Calculated properties

TlBO2 (thallium metaborate) [P21, No. 4]
functional: r²SCAN+rVV10
total magnetic moment per atom: 0.00 μB/atom

Mg2Ti2NbN5 [P63mc, No. 186]
functional: r2SCAN
total magnetic moment per atom: 0.00 μB/atom

Tl2CdGeSe4 [I-42m, No. 121]
functional: r2SCAN
total magnetic moment per atom: 0.00 μB/atom

K2Hf2O5 [Pnna, No. 52]
functional: r2SCAN
total magnetic moment per atom: 0.00 μB/atom

CrSi2B2 [Pnnm, No. 58]
functional: PBE
total magnetic moment per atom: 0.00 μB/atom

KNi3As2 [C2/m, No. 12]
functional: r2SCAN
total magnetic moment per atom: 0.00 μB/atom

Mn2WO6 [P312, No. 149]
functional: r²SCAN+U
total magnetic moment per atom: 0.22 μB/atom

LiCu5O8 [I-4m2]
functional: r2SCAN
total magnetic moment per atom: 0.00 μB/atom